A15 Nb3Ge (space group Pm-3n), Na substituting for Ge, 1 in 8
functional: r²SCAN+SOC
density of states N(E) averaged over approximately E_F ± 0.4 eV: 1.006 states/eV per atom

MgIr2Sn2 (space group #13), Sb at the Sn position (Sb_Sn) (4-fold site), 1 out of 12
functional: rMS-RPBEl
density of states N(E) averaged over approximately E_F ± 0.4 eV: 0.406 states/eV per atom

WV2O5N (space group #8), mid pair
functional: OFR2
density of states N(E) averaged over approximately E_F ± 0.4 eV: 0.315 states/eV per atom
spin polarization around the Fermi energy: 93.46 %
total spin moment per cell: 6 μB
largest local magnetic moment (spin contribution): 1.681 μB

Fr2AgF6 (space group #225), neutral Fr vacancy (V_Fr), 36 atoms per supercell
functional: AM05
remark: doubtful: the average over energy may be far from the value at the Fermi level itself, and can even change the other way
density of states N(E) averaged over approximately E_F ± 0.4 eV: 0.627 states/eV per atom

CaIrFeGe2 (space group #119)
functional: r²SCAN+rVV10
density of states N(E) averaged over approximately E_F ± 0.4 eV: 0.549 states/eV per atom
spin polarization around the Fermi energy: -13.07 %
largest local magnetic moment (spin contribution): 2.778 μB

MnPdNi2 (space group #123), neutral Ni vacancy (V_Ni), 32 atoms per supercell
functional: r²SCAN
density of states N(E) averaged over approximately E_F ± 0.4 eV: 0.685 states/eV per atom
spin polarization around the Fermi energy: -48.30 %
total spin moment per cell: 43.64 μB
largest local magnetic moment (spin contribution): 3.955 μB

In3S4 (space group #227)
functional: PBEsol+SOC
density of states N(E) averaged over approximately E_F ± 0.4 eV: 0.327 states/eV per atom

Ca4Bi2Sb (space group #122), Cd at the Bi position (Cd_Bi), 1 out of 8
functional: HSE06
density of states N(E) averaged over approximately E_F ± 0.4 eV: 0.331 states/eV per atom

CuGaSn2O6 (space group #146), neutral Cu antisite on the Ga site (Cu_Ga), 40 atoms per supercell
functional: TM
remark: doubtful: a missing or small moment may come from starting with too little spin, or none
density of states N(E) averaged over approximately E_F ± 0.4 eV: 0.684 states/eV per atom

AuSbTe2 (space group #65), Bi at the Te position (Bi_Te), 1 out of 16
functional: HSE06
density of states N(E) averaged over approximately E_F ± 0.4 eV: 0.395 states/eV per atom

CdI2-type HfTe2, Ag at the Hf position (Ag_Hf), 1 out of 9
functional: rVV10
density of states N(E) averaged over approximately E_F ± 0.4 eV: 0.345 states/eV per atom

Hf3Co2Ga4 (space group #174), Sn at the Ga position (Sn_Ga) (9-fold site), x_Sn = 25%
functional: HSE06
density of states N(E) averaged over approximately E_F ± 0.4 eV: 0.234 states/eV per atom